DFT results

Mo$_2$SSe$_3$, atomically thin sheet, -3% uniaxial strain along a shortest lattice vector; PBEsol; in-plane strain perpendicular to the loading direction 0.617 %
CrTaSe$_4$, atomically thin sheet, +1.6% uniaxial strain along a shortest lattice vector; PBEsol; in-plane strain perpendicular to the loading direction -0.133 %
Hg$_6$Si$_2$O$_7$, atomically thin sheet, -2.4% uniaxial strain along a shortest lattice vector; PBE; in-plane strain perpendicular to the loading direction 0.775 %
Sb$_4$Se$_3$Te$_3$, atomically thin sheet, +1.5% uniaxial strain along a shortest lattice vector; PBE; in-plane strain perpendicular to the loading direction -0.375 %
Ti$_2$SSe$_3$, atomically thin sheet, +0.75% uniaxial strain in its plane, at right angles to a shortest lattice vector; LDA; in-plane strain perpendicular to the loading direction -0.127 %
PtPdSe$_2$S$_2$, atomically thin sheet, +1% uniaxial strain along a shortest lattice vector; PBE; in-plane strain perpendicular to the loading direction -0.042 %
WMoS$_4$, atomically thin sheet, -2% uniaxial strain in its plane, at right angles to a shortest lattice vector; r²SCAN; in-plane strain perpendicular to the loading direction 0.511 %
CdHgBr$_4$, atomically thin sheet, +1.6% uniaxial strain in its plane, at right angles to a shortest lattice vector; PBE; in-plane strain perpendicular to the loading direction -0.713 %